{"compound": "rhombohedral Hf₂TaAlC₃", "space_group": "R3m", "system": "neutral C-on-Al antisite (C(Al)), 28-atom cell, from the pure elements", "method": "r2SCAN+SOC", "remark": "doubtful: it includes the strain energy of another functional's geometry", "E_form [eV]": 3.7}
{"compound": "monoclinic Ru₆ZnSi₅", "space_group": "C2/m", "system": "neutral Si vacancy (V(Si)) (site 2 of 3), 24-atom cell, from the pure elements", "method": "r2SCAN+SOC", "remark": "doubtful: it includes the strain energy of another functional's geometry", "E_form [eV]": 2.8}
{"compound": "tetragonal Hf₂SnSb₃", "space_group": "P4̄m2", "system": "neutral C interstitial (Cᵢ), 24-atom cell, from the pure elements", "method": "MS2", "remark": "doubtful: it includes the strain energy of another functional's geometry", "E_form [eV]": 1.5}
{"compound": "rhombohedral Ta₂Mo₃", "space_group": "R3̄m", "system": "neutral Mo vacancy (V(Mo)) (next to 4 Mo and 4 Ta), 35-atom cell, Ta-rich", "method": "MS-PBEl", "remark": "doubtful: it includes the strain energy of another functional's geometry", "E_form [eV]": 4.0}